Computed values

Pd25Cu6TlS14 (space group Cm) by DFT-r2SCAN => formation energy -0.30 eV per atom
TaBa2N3 (space group C2/c) by DFT-r2SCAN => formation energy -1.32 eV per atom
CuAu-ordered Ga2SbAs (space group P-4m2) by r²SCAN+rVV10 => formation energy -0.29 eV per atom
Zr2CN (space group P4/mmm) by DFT-r2SCAN => formation energy -1.52 eV per atom
Pt3Ni5 (space group P2/m) by DFT-r2SCAN => formation energy -0.10 eV per atom
Lu3Ba4NaH6O6 (space group I4/mmm) by DFT-r2SCAN => formation energy -2.11 eV per atom
WTi2N4 (space group Cmmm) by DFT-r2SCAN => formation energy -1.17 eV per atom
ZnSr6Ba23O30 (space group P1) by PBE0 => formation energy -2.57 eV per atom
CdAg3K2 (space group P6_3/mmc) by r²SCAN+rVV10 => formation energy 0.03 eV per atom
CsOs12Si10Sb2 (space group P4/mmm) by DFT-r2SCAN => formation energy -0.28 eV per atom
Cu3Ge (space group Cmcm) by DFT-r2SCAN => formation energy 0.02 eV per atom
Rh2Y4N (space group P4/mmm) by DFT-r2SCAN => formation energy -0.99 eV per atom
IrCo32B31 (space group Cm) by DFT-r2SCAN => formation energy -0.19 eV per atom
Ba7Na2Si2S7 (space group P2_1/m) by r²SCANh => formation energy -1.90 eV per atom
ScLa3Se (space group P4/nmm), ISPIN = 1 by r²SCAN+rVV10 => formation energy -0.79 eV per atom
Al3SrSi (space group P4/nmm) by DFT-r2SCAN => formation energy -0.26 eV per atom
Al8CO4N4 (space group P3) by DFT-r2SCAN => formation energy -2.07 eV per atom
TiRu2Sb (space group I4/mmm) by r²SCAN-L => formation energy -0.42 eV per atom
LaNbO4 (space group Cmc21) by DFT-r2SCAN => formation energy -3.39 eV per atom
WBaS4 (space group I4_1/a) by r²SCAN+rVV10 => formation energy -1.21 eV per atom
CaZn3O4 (space group Pmn21) by DFT-HSE06 => formation energy -1.87 eV per atom
Nb2O5 (space group C2) by DFT-r2SCAN => formation energy -2.84 eV per atom [experiment: Nb2O5 (phase not stated): formation enthalpy -1905.8 kJ/mol]
VO2(M1) (space group P2_1/c) by r²SCAN+U => formation energy -2.46 eV per atom [experiment: formation enthalpy -718 kJ/mol (distorted TiO2 type)]
In2Pt2YLi3 (space group R3m) by DFT-PBEsol => formation energy -0.66 eV per atom